Computed values

## Ti20Se19 (P1)
r2SCAN meta-GGA results
volume: 18 Å³/atom

## BaMg<sub>8</sub>Ag<sub>4</sub> (I4/mmm)
r2SCAN meta-GGA results
volume: 22 Å³/atom

## BaLaMnN<sub>4</sub> (P2<sub>1</sub>/m)
r2SCAN meta-GGA results
volume: 17 Å³/atom

## SrPdPtGa<sub>2</sub> (P4/nmm)
r2SCAN meta-GGA results
volume: 20 Å³/atom

## V7B4C4 (Immm)
r2SCAN meta-GGA results
volume: 9 Å³/atom

## KAgSiAs<sub>2</sub> (Cmme)
r2SCAN+rVV10 results
volume: 27 Å³/atom

## LaRuO4F (C2/m)
r2SCAN meta-GGA results
volume: 18 Å³/atom

## TmRh₂Si₂ (I4/mmm)
r2SCAN meta-GGA results
volume: 16 Å³/atom

## RuC<sub>3</sub>O<sub>3</sub>Br<sub>2</sub> (C2/m)
r2SCAN+rVV10 results
volume: 19 Å³/atom

## Ru<sub>2</sub>NbSn (I4/mmm)
r2SCAN meta-GGA results
volume: 16 Å³/atom

## Ta<sub>2</sub>W<sub>3</sub>Mo<sub>4</sub> (P-3m1)
r2SCAN meta-GGA results
volume: 16 Å³/atom

## Ba<sub>12</sub>Pd<sub>5</sub>Cu (C2/m)
r2SCAN+rVV10 results
volume: 45 Å³/atom

## C<sub>30</sub>H<sub>22</sub>N<sub>6</sub> (P-1)
r2SCAN+rVV10 results
volume: 10 Å³/atom

## VMn<sub>4</sub>Co<sub>10</sub>Ga<sub>5</sub> (R-3m)
r2SCAN meta-GGA results
volume: 12 Å³/atom

## AgInAlSe<sub>4</sub> (I-4)
r2SCAN+rVV10 results
volume: 26 Å³/atom

## La2AgZn4Ga3 (P-4m2)
r2SCAN meta-GGA results
volume: 20 Å³/atom